r2SCAN predicts that Al in Fm-3m (stretched along [210], otherwise unconstrained) has a strain energy (at 15% tensile strain) of 71.4 meV/atom and a strain energy (at 17.5% tensile strain) of 86.6 meV/atom.
r2SCAN gives ordered Y-for-Al substitution (1 per 6 Al sites) in Al1 N1 in P63mc (hexagonal wurtzite, P31m-symmetric Al5YN6 cell with no net charge, shear deformation in the (10-10)[-12-10] system, otherwise stress-free) a strain energy (at 21% shear strain) of 130.3 meV/atom, a strain energy (at 24.5% shear strain) of 168.9 meV/atom, a strain energy (at 28% shear strain) of 208.6 meV/atom and a strain energy (at 31.5% shear strain) of 247.8 meV/atom.
r2SCAN predicts that Cu in Fm-3m (in compression along [110], other stresses relaxed) (remark: past the first instability in r2SCAN) has a strain energy (at 20% compressive strain) of 701.1 meV/atom, a strain energy (at 22% compressive strain) of 947.0 meV/atom, a strain energy (at 24% compressive strain) of 1258.8 meV/atom, a strain energy (at 26% compressive strain) of 1652.2 meV/atom, a strain energy (at 28% compressive strain) of 2144.1 meV/atom and a strain energy (at 30% compressive strain) of 2756.3 meV/atom.
r2SCAN gives ordered Al-for-Si substitution (1 per 16 Si sites) in Si in Fd-3m (electrically neutral F-43m cell of Si15Al, shear loading along [11-2] on (111), fully relaxed apart from the imposed shear) a strain energy (at 1.4% shear strain) of 0.5 meV/atom, a strain energy (at 3.5% shear strain) of 3.0 meV/atom, a strain energy (at 7% shear strain) of 12.3 meV/atom, a strain energy (at 10.5% shear strain) of 28.3 meV/atom, a strain energy (at 14% shear strain) of 50.4 meV/atom and a strain energy (at 17.5% shear strain) of 78.2 meV/atom.
r2SCAN gives In1 P1 in F-43m (strained along the (110) plane normal, no lateral cell relaxation) a strain energy (at 1.2% tensile strain) of 1.4 meV/atom, a strain energy (at 3% tensile strain) of 8.5 meV/atom, a strain energy (at 6% tensile strain) of 32.2 meV/atom, a strain energy (at 9% tensile strain) of 68.6 meV/atom, a strain energy (at 12% tensile strain) of 115.2 meV/atom and a strain energy (at 15% tensile strain) of 169.5 meV/atom.
r2SCAN gives Li1 Nb1 O3 in R3c (structure type LiNbO3, shear plane (11-20), shear direction [1-100], other σ_ij = 0) a strain energy (at 1.4% shear strain) of 0.5 meV/atom, a strain energy (at 3.5% shear strain) of 2.9 meV/atom, a strain energy (at 7% shear strain) of 11.4 meV/atom, a strain energy (at 10.5% shear strain) of 25.3 meV/atom, a strain energy (at 14% shear strain) of 43.3 meV/atom and a strain energy (at 15.8% shear strain) of 53.4 meV/atom.
r2SCAN predicts that an ordered alloy with Sb on 1 of 4 As sites in GaAs in F-43m (neutral Ga4As3Sb cell of symmetry P-43m, in shear on (111) along [11-2], other stresses relaxed) has a strain energy (at 21% shear strain) of 94.4 meV/atom, a strain energy (at 24.5% shear strain) of 122.5 meV/atom, a strain energy (at 28% shear strain) of 152.0 meV/atom, a strain energy (at 31.5% shear strain) of 182.3 meV/atom, a strain energy (at 35% shear strain) of 212.1 meV/atom and a strain energy (at 38.5% shear strain) of 241.7 meV/atom.
r2SCAN predicts that NiAl in Pm-3m (in biaxial tension in (100), equal strains in the plane, free along its normal) has a strain energy (at 0.8% biaxial strain) of 0.9 meV/atom, a strain energy (at 2% biaxial strain) of 5.8 meV/atom, a strain energy (at 4% biaxial strain) of 23.3 meV/atom and a strain energy (at 6% biaxial strain) of 52.4 meV/atom.
r2SCAN predicts that Mo in Im-3m (in tension along [100], other stresses relaxed) has a strain energy (at 1% tensile strain) of 1.9 meV/atom, a strain energy (at 2.5% tensile strain) of 11.8 meV/atom, a strain energy (at 5% tensile strain) of 45.1 meV/atom, a strain energy (at 7.5% tensile strain) of 96.0 meV/atom, a strain energy (at 10% tensile strain) of 159.5 meV/atom and a strain energy (at 12.5% tensile strain) of 230.3 meV/atom.
r2SCAN predicts that SiO2 in P3121 (α-quartz structure, in uniaxial strain normal to (0001), lateral lattice held) has a strain energy (at 33% tensile strain) of 626.2 meV/atom, a strain energy (at 36% tensile strain) of 754.6 meV/atom, a strain energy (at 39% tensile strain) of 892.1 meV/atom, a strain energy (at 40.5% tensile strain) of 964.3 meV/atom, a strain energy (at 42% tensile strain) of 1037.8 meV/atom and a strain energy (at 42.8% tensile strain) of 1074.6 meV/atom.
r2SCAN predicts that N1 Ti1 in Fm-3m (stretched along [210], otherwise unconstrained) has a strain energy (at 1% tensile strain) of 1.5 meV/atom, a strain energy (at 2.5% tensile strain) of 9.0 meV/atom, a strain energy (at 5% tensile strain) of 33.1 meV/atom, a strain energy (at 7.5% tensile strain) of 68.9 meV/atom and a strain energy (at 10% tensile strain) of 113.1 meV/atom.